DFT results

HSE run on quadruple perovskite YMn3Al4O12 (remark: not the ground state) finished: arithmetic mean of the Voigt and Reuss shear moduli = 149.8 GPa, Hill-averaged Young's modulus = 370.0 GPa, elastic tensor component C11 = 419.2 GPa, elastic tensor component C12 = 139.7 GPa, elastic tensor component C44 = 156.9 GPa, max. atomic spin moment m_s = 3.523 Bohr magnetons
r²SCAN run on BaAuZn2Ga (#107), Ca substitutional on Ba, 1 in 5 finished: substitution energy E_sub = 0.2 eV
HSE run on YCu2BiO2Se2 (P4mm), P substituting for Se (site 1 of 2), 1 in 8 (remark: doubtful) finished: net spin magnetization integrated over the cell = 1 Bohr magnetons
HSE run on CsRbK4Br6 (#12) finished: electron band mass = 0.38 m₀
PET-OMat-S (machine-learned potential) run on TiMo2Si2C5 (#160), neutral vacant Ti site, 40-atom cell, from the pure elements finished: ΔE_f = 4.6 eV
mTASK run on (0 1 0)-oriented Pb5S2SeTe2 surface (#44), 9.3 Å film finished: E_vac − E_CBM = 2.5 eV
MACE-MPA-0 (machine-learned potential) run on AgAsO3 (C2/m) finished: arithmetic mean of the Voigt and Reuss shear moduli = 29.89 GPa, Hill-averaged Young's modulus = 81.73 GPa, polycrystalline Poisson's ratio ν (Hill average) = 0.367, isotropic aggregate V_P = 4.908 km/s, isotropic aggregate V_S = 2.247 km/s, θ_D^el = 321.1 K
r²SCAN run on Sc3Pd2Cu (P-3m1) finished: formation energy per atom = -0.7 eV/atom
GGA-PBEsol run on Zr4C2O (#12) finished: density of states within about 0.2 eV of the Fermi energy = 0.353 states/eV per atom, arithmetic mean of the Voigt and Reuss shear moduli = 109.2 GPa, Hill-averaged Young's modulus = 272.2 GPa, polycrystalline Poisson's ratio ν (Hill average) = 0.247, isotropic aggregate V_P = 6.914 km/s, isotropic aggregate V_S = 4.010 km/s
HSE run on LaRhSb2 (#129) finished: density of states within about 0.2 eV of the Fermi energy = 0.539 states/eV per atom
r2SCAN+rVV10 run on CoAl (P3m1), (11-20) surface, 8.0 Å film (remark: doubtful: it includes the strain energy of another functional's geometry) finished: surface energy per unit area = 1.9 J/m2
r²SCAN run on Pb2CdS2Se (I4/mmm), Al substituting for Pb, 1 in 10 finished: density of states within about 0.4 eV of the Fermi energy = 0.178 states/eV per atom
r²SCAN run on CdHgTe2 (P3121), Li substituting for Hg, 1 in 9 finished: cell length a = 4.587 Å, unit cell dimension c = 20.90 Å, average of the 2 shortest interatomic distances from the doping site = 2.754 Å, change in cell volume per atom = -1.895 %
r2SCAN+SOC run on Hf4C3 (#166) (remark: doubtful: it includes the strain energy of another functional's geometry) finished: formation energy per atom = -1.0 eV/atom
GGA-PBEsol run on Pb2SeTe (I41/amd), (100) surface, 6.3 Å film finished: E_vac − E_CBM = 3.4 eV
OFR2 run on Fe2Co2Pd4As3P (#42) (remark: doubtful: it includes the strain energy of another functional's geometry) finished: formation energy per atom = -0.3 eV/atom
LDA run on Ga8PAs7 (#146), Ge substitutional on Ga (site 2 of 4), 1 in 16 (remark: doubtful) finished: net spin magnetization integrated over the cell = 0.341 Bohr magnetons, max. atomic spin moment m_s = 0.025 Bohr magnetons
MACE-MPA-0 (machine-learned potential) run on Cu3Si2 (R-3m) finished: formation energy per atom = 0.1 eV/atom
optB86b-vdW run on Sn4Ge6S2TeSe7 (#6) finished: formation energy per atom = -0.4 eV/atom
HISS run on (1 0 0)-oriented Nb4VGa3 surface (#140), 10.1 Å film (remark: doubtful: it includes the strain energy of another functional's geometry) finished: surface energy per unit area = 2.9 J/m2
GGA-PBEsol run on (0 0 1)-oriented CaIrGa4 surface (#51), 20.7 Å film finished: density of states within about 0.2 eV of the Fermi energy = 0.349 states/eV per atom
HSE run on B3AlSb3As (#25) finished: theoretical band gap = 0.5 eV
r²SCAN run on (11-20)-oriented Sc4GaC2Sb surface (#187), 6.6 Å film (remark: doubtful) finished: WF = 2.9 eV
HSE run on Cd6ZnS4Se3 (#160), neutral vacant Se site (site 3 of 3), 42-atom cell finished: theoretical largest eigenvalue gap in the neighborhood of the Fermi level = 1.711 eV, theoretical HOMO-LUMO energy gap ΔE_HL = 1.711 eV
mBEEF run on Mg4HfAg5 (#123) finished: density of states within about 0.2 eV of the Fermi energy = 0.439 states/eV per atom
HSE run on Ca2SnS4 (#40), neutral vacant S site (site 3 of 3), 28-atom cell finished: maximum host-atom displacement = 0.562 Å
HSE run on In3Al2P5 (C2/m), (010) surface, 5.6 Å film (remark: doubtful: this k-mesh is coarse for a metal) finished: WF = 4.7 eV
GGA-PBEsol run on Mg2Cd3STe4 (#8), Sb substitutional on Mg, 1 in 6 finished: theoretical HOMO-LUMO energy gap ΔE_HL = 0.151 eV
r2SCAN+SOC run on (1 0 0)-oriented MgLaIrGe2 surface (#119), 6.2 Å film finished: theoretical band gap = 0.0 eV
HSE run on La2ZnO4 (#2), As substitutional on O (site 4 of 4), 1 in 16 finished: theoretical largest eigenvalue gap in the neighborhood of the Fermi level = 1.587 eV, theoretical HOMO-LUMO energy gap ΔE_HL = 1.587 eV, net spin magnetization integrated over the cell = 1 Bohr magnetons, max. atomic spin moment m_s = 0.389 Bohr magnetons
r²SCAN run on Ba3Mg2Al7 (R-3m), Hg substituting for Al (6-fold site), 1 in 28 finished: density of states within about 0.4 eV of the Fermi energy = 0.433 states/eV per atom
r2SCAN+D3(BJ) run on HfSnPtSe6 (R3), sheet, 3 layers finished: E_vac − E_VBM = 6.0 eV